formula & system & method & remark & core-level C 1s binding-energy shift (relative to C bonded to 2 H and 2 C in gaseous BuPO3H2, 1.52 and 1.52 Å from its heavy neighbours) [eV] \\
\hline
amorphous SiO2 with 4.1 Si-CH3 per nm² & C atom (in a molecule with no bond to the surface; bonded to 2 H and 2 C; one of 2 alike) of intact adsorbed BuPO3H2, coverage 0.69 per nm² & PBEsol ΔSCF on r2SCAN+rVV10 geometries & not checked against measurements; one small patch, and a learned potential made the glass & -0.95 \\